Q: What does DFT (PBEsol) give for the band of the rock of SiH2 bonded to two Ge (2 modes per cell) at the reacting site before the step H* + H* → H2(g) (with both atoms from the first of two neighbouring top atoms that aren't dimerised (SiH-H and SiH-H); each site atom also has an outer H) on H-covered Ge(001)-2×1, with its top layer of Si (2.6 nm² cell) (remark: not checked against measurements)?
A: The absolute IR intensity A per cell (E-field perpendicular to the surface) is 0.0 km/mol.

Task: estimate the LDA on r2SCAN+rVV10 geometries result for an unsupported (101) nanosheet comprising 8 cationic layers of orthorhombic Pbcn-HfO2 (clean slab, indexed to a 4.9 × 5.7 × 5.2 Å bulk cell) (remark: not checked against measurements; it may have no barrier to the lower form; only metastable).
Answer: γ_surf (mean of both faces) 1.77 J/m2, ΔE vs. bulk monoclinic (P21/c) 748.7 meV per cation and unsigned vacuum potential jump ΔV_vac between opposite faces 0.00 eV

Q: What does ωB97M-V/SMD//B3LYP-D4 give for Hf–N bond cleavage in HfF3-NH2 (a cluster model of an oxidized hafnium nitride surface) by H3PO4 in aqueous solution (3 extra explicit H2O, [etchant] = 1 M, incoming ligand coordinates to the metal first) (remark: this method missed its lab check; the metal has fewer neighbors than in many solids, so may react far more easily than its film; the metal may hold too few waters; ωB97M-V's barriers on metals are below measured ones)?
A: The overall free-energy barrier ΔG‡ (25 °C, largest climb from the reactants or any earlier minimum) is 48.5 kJ mol⁻¹ and the log10 of the reaction rate per bond in 1/s from the Eyring equation at 25 °C with 1 M etchant is 4.3.

Task: estimate the binary-encounter-Bethe (BEB) theory on G0W0 levels//ωB97X-D3(BJ) result for gaseous Si(NEt2)2 (name: bis(diethylamido)silicon) (remark: not checked against measurements).
Answer: electron energy at the ionization cross section maximum 71 eV

Task: estimate the r2SCAN+rVV10//rev-vdW-DF2 result for the dissociation of Si(CH3)3(OC(CH3)(CHC(CH3)(O)))* into acac* and Si(CH3)3* on the Pt(111) surface (acac: acetylacetonate) (remark: not checked against measurements).
Answer: reaction energy with each species adsorbed separately -0.10 eV

Q: What does r2SCAN with semicore states give for an O atom (bonded to 3 Ga at 1.87 to 2.05 Å) in amorphous-phase Ga2O3 (non-defective cell, melt-quench realization 5) (remark: such values missed their lab check; a learned potential made the glass)?
A: The C_Q (e²qQ/h) of ¹⁷O is -4.27 MHz.

Q: What does hybrid DFT (HSE06) give for a complex of the Cu interstitial and a Sn-for-Si substitution (Cu_i–Sn_Si) in α-quartz silica (charge +2, spin 1/2, about C1 symmetry, nucleus: O with 2 Si at 1.68 Å and 1 Cu at 1.91 Å, 1.91 Å from the atom with the most spin)?
A: The ¹⁷O HFC principal value Aii (lowest in magnitude) is -20.4 MHz, the intermediate-magnitude principal value of the ¹⁷O hyperfine tensor is -20.4 MHz, the principal component of A(¹⁷O) with the largest absolute value is -48.6 MHz and the core-polarization contribution to the ¹⁷O isotropic hyperfine coupling constant is 6.43 MHz.

Q: What does r2SCAN-D4/SMD//B3LYP-D4 with no outer waters give for the aqueous conversion of [Ca(C4H5O6)(H2O)7]⁺ (square antiprismatic, singlet, ligand bound by 1 carboxyl O, protonated at alcohol O ×2 and carboxyl O) to [Ca(C4H5O6)(H2O)4]⁺ (capped trigonal prismatic, singlet, ligand bound by 1 alcohol OH and 2 carboxyl O, protonated at alcohol O, carboxyl O and coordinated alcohol O) (balanced by liquid water; ligand, in any protonation state: L-tartrate) (remark: not checked against measurements)?
A: The standard Gibbs free energy change at 25 °C is -5.2 kJ mol⁻¹.

Q: What does RPBE//rev-vdW-DF2 give for the reaction Ni(tmeda)Cl2(g) + H2O2(g) → Ni(s) + tmeda(g) + O2(g) + 2 HCl(g) (tmeda: tetramethylethylenediamine) (remark: this method missed its lab check, putting depositions too far uphill)?
A: The electronic reaction energy ΔEr is 1.55 eV, the Gibbs free energy of reaction at 200 °C and 1 bar partial pressure of each gas is -0.24 eV, the Gibbs free energy of reaction at 300 °C and 1 bar partial pressure of each gas is -0.55 eV and the Gibbs free energy of reaction at 400 °C and 1 bar partial pressure of each gas is -0.85 eV.

Q: What does PW6B95-D3(BJ)//ωB97X-D3(BJ) give for the gas-phase protolysis MoO2(acac)2 + CH3CH(CH3)OH → MoO2(CH3CH(CH3)O)(acac) + Hacac (Hacac: acetylacetone (enol), acac: acetylacetonate) (remark: the same calculation in ωB97M-V missed its lab check on transition metals' reaction enthalpies)?
A: The ΔH_rxn at 298 K is 20.4 kJ mol⁻¹.

Q: What does r2SCAN+rVV10 give for an MFM capacitor at 0 V (ferroelectric: Pca21 HfO2 (001), both electrodes: Si-terminated WSi2 (001)) (8 cation planes thick, tetragonal WSi2 strained to fit the film, abrupt single-domain model, polarization counted from cubic fluorite, polarized from bottom to top, with one O moved from the film's outermost layer into the electrode at the top interface, one per 52 Å², neutral cell) (remark: not checked against measurements)?
A: The Bader electron transfer from the defect to the bottom electrode atoms is 0.13, the defect-to-top-electrode electron transfer (Bader, electrode atoms only) is -1.15, the Bader charge of the shifted O atom is -1.60 e and the depth of the moved O beyond the electrode's interfacial metal plane is 2.13 Å.

Q: What does optB88-vdW//rev-vdW-DF2 give for HI on Si-terminated NbSi2(10-12) with 7.8 F atoms per nm² preadsorbed (periodic surface cell of 1.53 square nanometres) (remark: the same calculation in rev-vdW-DF2 missed its lab check on clean surfaces; the surface itself rearranges; the layer rearranges into a lower form than its reference)?
A: The E_ads (negative if bound) is -0.57 eV and the change in adsorption energy relative to the clean surface (positive = weaker binding) is -0.19 eV.

Task: estimate the LAK on r2SCAN geometries result for an O atom (bonded to 4 Zn at 1.81 to 2.41 Å) in a-GaZnO (Ga:Zn = 1:5) (non-defective cell, melt-quench realization 7) (remark: such values missed their lab check; a learned potential made the glass).
Answer: C_Q (e²qQ/h) of ¹⁷O 3.48 MHz

Task: estimate the r2SCAN with half a core hole result for an O atom (neighbours Ga at 1.84 Å (which has 4 O), Zn at 1.97 Å (4 O), In at 2.08 Å (6 O)) in InGaZnO4 (amorphous, quench rate = 270 K/ps) (defect-free, melt-quenched sample 6, broadened by 1 eV, energy scale aligned to the experimental peak of ZnO) (remark: such values missed their lab check; a learned potential made the glass).
Answer: onset energy of the oxygen K-edge NEXAFS spectrum at the 0.25 Mb level 531.73 eV, centre of gravity of the oxygen K-edge X-ray absorption spectrum over 528–548 eV 539.19 eV, 1st peak energy in O K-XANES (of 3 peaks) 534.4 eV, O K-edge absorption peak energy (2nd of 3 peaks) 538.0 eV and energy position of peak 3 of 3 in the O K-edge absorption spectrum 544.6 eV

Q: What does HSE06 on r2SCAN geometries give for an O atom (bonded to 4 In; 2.82 Å from the defect) at an O vacancy holding one H (charge +1; as H on metal; the missing O was bonded to 4 In; nearest metals In at 2.0 Å, In at 2.3 Å, In at 2.4 Å, In at 2.8 Å and In at 4.0 Å) in amorphous-phase In2O3 (remark: such values missed their lab check; a learned potential made the glass)?
A: The C_Q (e²qQ/h) of ¹⁷O is -2.43 MHz.

Task: estimate the PBEsol on HSE06 geometries result for substitutional Zr (Zr_C) in cubic carbon (C) [Fd-3m] (charge +1, spin 1/2, about Cs symmetry, nucleus: C with 3 C at 1.46 to 1.53 Å and 1 Zr at 1.90 Å, with the most spin, mean of 2 alike).
Answer: ¹³C Fermi contact term a 14.8 MHz, anisotropic ¹³C HFC A_aniso (A∥ = A_iso + 2A_aniso) 22.9 MHz and atomic spin population (Voronoi partitioning) 0.180 electrons

Task: estimate the harmonic transition-state theory on rev-vdW-DF2 result for the reaction Ni(iPr-amd)2* → Ni(CH3CH(CH3)NC(CH2)NCH(CH3)CH3)(iPr-amd)* + H* on Ni/Si-terminated NiSi(111) precovered with 3.9 I per nm² (1.54 nm² cell, iPr-amd: N,N'-diisopropylacetamidinate) (remark: this method missed its lab check on clean surfaces' barriers; the barrier may be too high, as the path starts above the reactants' lowest state; may be too fast, as any rise to the separated fragments isn't counted).
Answer: log10 of the forward rate constant in s⁻¹ at 200 °C -4.6, log10 of the forward rate constant in s⁻¹ at 300 °C -1.6, log10 of the forward rate constant in s⁻¹ at 400 °C 0.5 and decadic logarithm of the reactive sticking coefficient at 300 °C in the absence of blocking by the layer -9.0

Q: What does CCSD(T)//ωB97X-D3(BJ) give for the gas-phase ligand-exchange reaction PtH2F4 + AlH3 → PtH3F3 + AlH2F (remark: not checked against measurements; a species has a lower, rearranged form; strong spin-orbit coupling is left out)?
A: The ΔH_rxn at 298 K is 63.2 kJ mol⁻¹.

Task: estimate the PBE0-D3(BJ)//ωB97X-D3(BJ) result for the gas-phase conversion of SiCl4 to SiBrCl3 via protonolysis by HBr with release of HCl.
Answer: ΔH_rxn at 298 K 5.4 kJ mol⁻¹

Task: estimate the harmonic transition-state theory on RPBE//rev-vdW-DF2 result for the reaction RhCp(CO)2* → Rh(cyclo[CCHCHCHCH])(CO)2* + H* on Rh(211) precovered with 7.9 O per nm² (periodic surface cell of 1.78 square nanometres) (remark: the layer rearranges into a higher form than its reference, and a lower one may exist; may be too fast, as any rise to the separated fragments isn't counted).
Answer: decadic logarithm of the reactive sticking coefficient at 300 °C in the absence of blocking by the layer -18.1

Q: What does DFT (r2SCAN) give for In-La codoped zincblende AlN with 12.5% and 12.5% of the cations replaced, respectively (fully relaxed, single Al36In6La6N48 SQS) (remark: not checked against measurements)?
A: The a-axis length is 4.593 Å.

Q: What does DFT (r2SCAN) give for B substituting for Si at the coincidence interface of tetragonal WSi2(110) with Ta-terminated WC-type TaN(0001) (most compressed Si site substituted (one solute per 0.71 nm²), 4:9 commensurate cells, misorientation 0.2°, TaN strains 3.1% and 2.3%) (remark: not checked against measurements; an idealized interface, with no sites tried inside the TaN)?
A: The impurity segregation energy with respect to a substitutional lattice site in bulk WSi2 (negative if bound) is -0.17 eV.

Task: estimate the ωB97M-V/SMD//B3LYP-D4 result for Si–O bond cleavage in SiF3-OSi(OH)3 (a cluster model of SiO2) by HF2⁻ in aqueous solution (no further explicit solvent waters, etchant at 1 M, associative pathway) (remark: this method missed its lab check; with so few waters the separated reactants lie too high, so the etchant seems too reactive).
Answer: Gibbs free energy of association of the separated reactants into the reactant complex at 25 °C -8.5 kJ mol⁻¹, free energy of TS1 (Si–F formation with H transfer) relative to the isolated reactants at 25 °C 0.0 kJ mol⁻¹, G_rel of the 1st intermediate (adduct, T = 25 °C, referenced to separated reactants) -32.8 kJ mol⁻¹, G(TS2) − G(separated reactants) for the Si–F bond-forming and H-transfer step at 25 °C 22.6 kJ mol⁻¹, G_rel of intermediate 2 (adduct, 25 °C, reference: reactants at infinite separation) -52.2 kJ mol⁻¹ and Gibbs free energy of TS3 (Si-O bond cleavage) relative to the separated reactants at 25 °C -43.6 kJ mol⁻¹

Q: What does PBE0-D3(BJ)/SMD//B3LYP-D4 give for the aqueous oxidation of the Si-Si bond of Si(SiH3)(OH)2-SiH3 (a cluster model of silicon) by HOCl (3 further explicit waters, etchant at 1 mol/L, one-step oxidation) (remark: this method missed its lab check; only the oxidant's O transfer was searched, and its Cl transfer may be much faster)?
A: The overall free-energy barrier ΔG‡ (25 °C, largest climb from the reactants or any earlier minimum) is 67.3 kJ mol⁻¹ and the log10 of the reaction rate per bond in 1/s from the Eyring equation at 25 °C with 1 M etchant is 1.0.

Task: estimate the LAK on r2SCAN geometries result for anatase TiO2 (I41/amd) doped with Ge on 6.25% of the Ti sites (1.8×10²¹ cm⁻³) (periodically repeated neutral dopants, lattice constants fixed at the undoped r2SCAN values, no SOC) (remark: the same calculation in HSE06 missed its lab check; other states lie between the host-like edges).
Answer: calculated Δ(EC − EV) on doping for the host-like band edges 0.051 eV

Task: estimate the hybrid DFT (HSE06) result for a Na-for-Al substitution (Na_Al) in cubic ordered In0.25Al0.75P [P-43m] (chemically ordered alloy).
Answer: closest sodium–phosphorus distance, charge state -1 2.62 Å, off-centre displacement of the Na atom at charge -1 0.19 Å, closest sodium–phosphorus distance, charge state -2 2.61 Å and off-centre displacement of the Na atom at charge -2 0.03 Å

Task: estimate the r2SCAN+rVV10 result for the reaction Y(OCH3)3* → Y vacancy + Y(OCH3)3(g) at a top Y atom (originally bonded to 3 O and 3 F) on Y2O3(111) (bixbyite, Ia-3, fluorinated surface, 3.1 F/nm²) (in-plane supercell area: 1.94 nm2) (remark: not checked against measurements).
Answer: desorption energy of the volatile etch product 8.79 eV

Q: What does r2SCAN+rVV10 give for one H2 molecule in hydrogenated amorphous Si network (H12Si108) in which 10% of the atoms are H (at one cell's bottleneck, in a ring of 13 Si atoms, centred 1.4 Å from the nearest atom of the undisturbed glass, closest contact H to H 1.62 Å, at the transition state) (remark: a learned potential made the glass; for the intact gas, which may also react with the glass)?
A: The total Bader charge of the molecule is -0.05 e, the molecular bond distance d_mol is 0.744 Å, the greatest distance moved by any atom of the glass is 0.61 Å and the strain energy stored in the glass is 0.35 eV.

Q: What does r2SCAN ΔSCF on HSE06 geometries give for a Si atom (bonded to 3 O at 1.61 to 1.65 Å and 1 Si at 2.37 Å; 1.4 Å from the defect's centre; 4.2 Å into the amorphous SiO2 from the interface) at an O vacancy (charge 0; 4.6 Å into the amorphous SiO2 from the interface) in a stack of m-phase HfO2(001) on an amorphous SiO2 layer (remark: atoms' shifts narrowly missed their lab check; one small model of the interface; the frozen core made Si's shifts 12% too large in test molecules)?
A: The Si 2p binding energy shift relative to the average inside the defect-free amorphous SiO2 is -0.77 eV.

Q: What does ωB97M-V/SMD//B3LYP-D4 give for the second transition state for Ge–O bond cleavage in Ge(OH)3-OGe(OH)3 (GeO2 cluster model) by H3PO4 in aqueous solution (2 further explicit waters, etchant at 1 mol/L, associative path; at this point: H transfer)?
A: The Ge-O WBO (bond to leaving group) is 0.43, the IAO partial charge of the central Ge is 1.74 e and the IAO charge on the leaving O is -0.86 e.

Q: What does r2SCAN on HSE06 geometries give for a complex of a Si-on-N antisite and a Hf-for-Si substitution (Si_N–Hf_Si) in β-silicon nitride [P63/m] (charge 0, spin 1/2, on the N site with 3 Si at a mean 1.74 Å, about C1 symmetry, nucleus: Si with 4 N at 1.71 to 1.76 Å, 3.49 Å from the atom with the most spin)?
A: The atomic spin population (Voronoi partitioning) is 0.003 electrons.

Task: estimate the DFT (r2SCAN) result for a Zn atom (bonded to 4 O; 3.57 Å from the defect) (the lower in shift of 2 such) at an O vacancy (charge 0; the missing O was bonded to 1 In and 3 Zn; nearest metals Zn at 1.7 Å, Zn at 1.7 Å, Zn at 1.7 Å, In at 2.5 Å and In at 3.4 Å) in a-InZnO (In:Zn = 1:5) (remark: not checked against measurements; a learned potential made the glass; with the core hole its sign may differ).
Answer: initial-state ΔBE(Zn 1s) vs. the Zn mean in the defect-free film -0.09 eV and Zn 1s binding energy shift in the initial-state approximation, relative to the same atom without the defect -0.10 eV